ωB97M-V//ωB97X-D3(BJ) gives gaseous VF3 (name: vanadium trifluoride) (remark: not checked against measurements) a vertical IE of 10.66 eV, an adiabatic IE of 10.21 eV, a VEA of 1.27 eV, an adiabatic electron affinity of 1.79 eV and a VDE of the anion of 2.35 eV.
B2GP-PLYP-D3(BJ)//ωB97X-D3(BJ) gives gaseous C2F5Br (name: bromopentafluoroethane) a vertical IE of 11.74 eV and an adiabatic IE of 11.27 eV.
PBE0-D3(BJ)//ωB97X-D3(BJ) predicts that gaseous ZrCl2(OEt) (name: dichloro(ethoxo)zirconium) (remark: not checked against measurements) has a vertical IE of 7.29 eV, an adiabatic IE of 7.02 eV, a VEA of 0.72 eV, an adiabatic electron affinity of 0.79 eV and a VDE of the anion of 0.85 eV.
B2GP-PLYP-D3(BJ)//ωB97X-D3(BJ) gives gaseous SiH3(Me-amd) (name: (N,N'-dimethylacetamidinato)silane) (remark: not checked against measurements) a vertical IE of 8.24 eV and an IE_ad (rearranged cation structure) of 7.19 eV.
B2GP-PLYP-D3(BJ)//ωB97X-D3(BJ) gives gaseous BF3 (name: boron trifluoride) a vertical IE of 15.74 eV and an adiabatic IE of 15.46 eV.
B2GP-PLYP-D3(BJ)//ωB97X-D3(BJ) predicts that gaseous Ta(NtBu)Cl (name: (tert-butylimido)chlorotantalum) (remark: not checked against measurements) has a vertical IE of 6.97 eV, an adiabatic IE of 6.74 eV, a VEA of 1.31 eV, an adiabatic electron affinity of 1.70 eV and a VDE of the anion of 1.93 eV.
B2GP-PLYP-D3(BJ)//ωB97X-D3(BJ) gives gaseous SrS (name: strontium monosulfide) (remark: not checked against measurements) a vertical IE of 6.63 eV, an adiabatic IE of 6.39 eV, a VEA of 1.04 eV, an adiabatic electron affinity of 1.14 eV and a VDE of the anion of 1.15 eV.
PBE0-D3(BJ)//ωB97X-D3(BJ) gives gaseous SbOCl2 (name: dichlorooxoantimony) (remark: not checked against measurements) a vertical IE of 10.55 eV, an IE_ad (rearranged cation structure) of 9.33 eV, a VEA of 3.45 eV, an adiabatic electron affinity of 3.94 eV and a VDE of the anion of 4.24 eV.
ωB97M-V//ωB97X-D3(BJ) predicts that gaseous OsF6 (name: osmium hexafluoride) (remark: not checked against measurements; far from the other functionals) has a vertical IE of 12.74 eV and a VDE of the anion of 6.10 eV.
r2SCAN-D4//ωB97X-D3(BJ) gives gaseous IrMe(CO)3 (name: tricarbonyl(methyl)iridium) (remark: not checked against measurements) a vertical IE of 8.63 eV, an adiabatic IE of 8.61 eV, a VEA of 1.22 eV, an adiabatic electron affinity of 1.49 eV and a VDE of the anion of 1.49 eV.
r2SCAN-D4//ωB97X-D3(BJ) gives gaseous ZrH4 (name: zirconium tetrahydride) (remark: not checked against measurements) a vertical IE of 10.56 eV, an IE_ad (rearranged cation structure) of 8.18 eV, a VEA of 0.67 eV, an adiabatic electron affinity of 0.97 eV and a VDE of the anion of 1.14 eV.
ωB97M-V//ωB97X-D3(BJ) predicts that gaseous Mo(NMe2)4 (name: tetrakis(dimethylamido)molybdenum) (remark: not checked against measurements; far from the other functionals) has a vertical IE of 5.42 eV.